When SnGeBiSb3Te8 [Pm] is calculated with DFT-PBE, the energy of mixing ΔE_mix (reference states: Ge2BiSb3Te8 and Sn2BiSb3Te8, both in space group Pm) is 2.919 meV/atom.